Crystal; System; Functional; Remark; Reactant Fe-O distance to the leaving group [Å]; Σ(Wiberg-Mayer bond orders) to the leaving ligand; Q_Bader(L), L = leaving ligand, reactant geometry [e]; D_e to unrelaxed fragments [kJ mol⁻¹]
gas-phase reaction Fe(OAc)3 → Fe(OAc)2 + OAc; -; PBE0-D3(BJ); -; 2.041; 0.62; -0.64; 335
gas-phase reaction Fe(hfac)3 → Fe(hfac)2 + hfac; hfac: hexafluoroacetylacetonato; PBE0-D3(BJ); a ground state's spin is unsure; 2.014; 0.61; -0.67; 330